{"compound": "bismuth oxyselenide", "space_group": "I4/mmm, tetragonal", "method": "PBEsol", "lowest zone-center optical phonon frequency (negative if imaginary) [1/cm]": 55.54}
{"compound": "B2 ScRu", "space_group": "Pm-3m, cubic", "system": "+3% strain applied along the [110] axis", "method": "PBEsol", "lowest zone-center optical phonon frequency (negative if imaginary) [1/cm]": 207.9}